[r2SCAN+rVV10] one HF molecule on free-standing monolayer h-BN with a ten-atom hole (two fused rings) whose 8 rim atoms each carry one H, TS geometry for translocation, relaxed defect not the same on both sides, one termed the upper side: height of its centre of mass above the sheet's mid-plane = 0.35 Å, in-plane separation between the molecular center of mass (COM) and the center of the defect = 0.32 Å, acute angle between the line from the molecule's F to its H and the sheet's normal = 87 degrees, net molecular charge (Bader) = -0.04 e, shortest distance from the molecule's H to the sheet's H = 1.64 Å, shortest F(molecule)–H(sheet) distance = 2.10 Å